Computed values

Q: What does HSE give for Pb3HgSTe3 (space group Pm, #6)?
A: The mean distance from Pb to its 4 nearest neighbours is 3.098 Å.

Task: estimate the r²SCAN result for K3PbSe3 (space group C2/m, #12).
Answer: mean distance from Pb to its 4 nearest neighbours 2.689 Å